DFT results

Within r2SCAN+rVV10//rev-vdW-DF2, the reaction Al(CH3)3* → Al(CH3)2* + CH3* on Al/Ni-terminated NiAl(110) precovered with 7.5 CH3 per nm² (cell cross-section 0.94 nm^2) (remark: the same calculation in rev-vdW-DF2 missed its lab check on clean surfaces' barriers; the barrier may be too high, as the path starts above the reactants' lowest state; the saddle has no imaginary mode on a rigid slab) is found to have an activation energy from the adsorbed reactant of 1.06 eV and a TS energy vs. gas-phase reactant of 0.40 eV.

Within RPBE//rev-vdW-DF2, the reaction Ni(CH2CHCH2)(Cp)* → Ni(Cp)* + CH2CHCH2* on Ni-terminated δ-Ni2Si(100) (axes b < a < c) (remark: the saddle is mainly another motion than the bond's breaking) is found to have an activation energy from the adsorbed reactant of 0.14 eV and a TS energy vs. gas-phase reactant of -1.15 eV.

Within r2SCAN+rVV10//rev-vdW-DF2, the reaction SiH3N(CH3)2* → N(CH3)2* + SiH3* on Si-terminated NbSi2(10-12) (remark: the same calculation in rev-vdW-DF2 missed its lab check; the saddle has no imaginary mode on a rigid slab; it probably has a faster way to split) is found to have an activation energy from the adsorbed reactant of 0.38 eV and a TS energy vs. gas-phase reactant of -1.45 eV.

the surface reaction BHOC(CH3)(CHC(CH3)(O))_ads → acac_ads + BH_ads on Rh(111) (acac: acetylacetonate) was studied in r2SCAN+rVV10//rev-vdW-DF2 (remark: the same calculation in rev-vdW-DF2 missed its lab check; the slab's lower magnetic state isn't used), where its activation energy from the adsorbed reactant equals 1.30 eV.